Simulation summary

1. NaCa3Bi2H (Immm), (100) surface, 9.2 Å film: r²SCAN electron affinity 2.5 eV